First-principles data

vdW-DF run on monoclinic Hf2NbTe6 (C2/m) finished: calculated VBM–CBM gap = 0.00 eV
GGA-PBEsol run on monoclinic WTiSn2S8 (C2/m) finished: calculated VBM–CBM gap = 0.00 eV
HSE run on BaSrMnZn2As2O2 (I4mm), +1% biaxial strain in the (001) plane, other dimensions held finished: calculated VBM–CBM gap = 0.00 eV
HSE run on Na6CrS4 (P63mc), spins ferromagnetic finished: calculated VBM–CBM gap = 1.63 eV
GW (G₀W₀@PBE) run on Al2PAs (P-4m2), on the lattice of Ga2PAs finished: calculated VBM–CBM gap = 2.09 eV
HSE run on monoclinic germanium tetrahydride (C2/c) finished: calculated VBM–CBM gap = 2.01 eV
r²SCAN run on Pt2PdMn3 (P3m1), spins alternating (11-20) planes finished: calculated VBM–CBM gap = 0.00 eV
GW (G₀W₀@r²SCAN) run on monoclinic C18H10Se2 (P2_1/c) finished: calculated VBM–CBM gap = 3.81 eV
r²SCAN run on tetragonal Nb5CuAl4 (P4/mmm), +1.6% biaxial strain in the (110) plane, other dimensions held finished: calculated VBM–CBM gap = 0.00 eV
HISS+SOC run on monoclinic C6H8N2S2 (P2_1/c), at 4.5 GPa finished: calculated VBM–CBM gap = 2.09 eV
r²SCANh run on C18H10Cl2O2Te2 (P-1) finished: calculated VBM–CBM gap = 1.48 eV
HSE run on orthorhombic lead(IV) oxide (Pnma), +3% uniaxial strain along [010] (remark: doubtful) finished: calculated VBM–CBM gap = 0.32 eV [experiment: unstrained PbO2 (β, P42/mnm): optical gap 1.7 eV]
HSE06+D3(BJ) run on C4H8N10O8 (P-1) finished: calculated VBM–CBM gap = 3.85 eV
DFT-LDA run on HfSn3S6Se2 (P3m1), -1.5% biaxial strain in the (10-10) plane finished: calculated VBM–CBM gap = 0.19 eV
BEEF-vdW run on tetragonal PtAgRu6 (P4/mmm) finished: calculated VBM–CBM gap = 0.00 eV
r²SCAN run on trigonal CaH2Se2 (P-3m1) finished: calculated VBM–CBM gap = 3.33 eV